First-principles data

Sc2HfZn (space group P4/mmm) / r2SCAN meta-GGA / Hf-projected spin moment magnitude from a calculation with spin-orbit coupling: 0.14 Bohr magnetons